DFT results

amorphous SiO2 with 4.1 OH per nm², Hf(NO3)4 adsorbed on a full inhibitor layer of bis(dimethylamino)dimethylsilane (bound by SiMe2(NMe2)2 + H* → SiC4H12N* + C2H7N; 2.1 per nm²), 1.45 nm² cell by transition-state theory on HSE06-D3(BJ)//r2SCAN+rVV10 (remark: not checked against measurements; one patch of a glass that a learned potential made; the slab has a lower form; with estimated vibrations) -> log10 of the rate constant of molecular desorption in s⁻¹ (150 °C) 12.8